DFT results

| crystal | symmetry | method | calculated minimum direct energy gap [eV] |
|---|---|---|---|
| tetragonal C2Sr | - | GW (G0W0@PBE) | 4.274 |
| HfSn2GeO8 | Cmm2 | HSE06@PBE | 3.844 |